DFT results

reduced-density amorphous InGaZnO$_{4}$ (ρ = 4.75 g cm⁻³), O atom (bonded to 1 In, 1 Ga and 1 Zn; 3.06 Å from the defect) at interstitial H (charge -1; as a hydroxyl; nearest metals Ga at 2.4 Å, Zn at 2.6 Å, In at 2.6 Å, Ga at 3.0 Å and Ga at 3.1 Å)
functional: r²SCAN
remark: such values missed their lab check; a learned potential made the glass; metals trap two of the electrons, and in HSE06 such forms are almost never as stable as charge +1; includes a lasting rearrangement of the glass
¹⁷O C_Q: 3.97 MHz
EFG tensor asymmetry: 0.52